[r2SCAN+rVV10] amorphous SiO2 with 4.1 OH per nm², reaction O-[C4H12NSi]* + MoCl5 → O-MoCl4* + [C4H12NSi]Cl at a full inhibitor layer of bis(dimethylamino)dimethylsilane (bound by SiMe2(NMe2)2 + H* → SiC4H12N* + C2H7N; 2.1 per nm²), 1.45 nm² cell (remark: one patch of a glass that a learned potential made; the slab has a lower form): reacting Si-Cl distance at the transition state = 2.20 Å, reacting Mo-O distance at the transition state = 2.37 Å, reacting Si-O distance at the transition state = 2.06 Å, reacting Mo-Cl distance at the transition state = 2.46 Å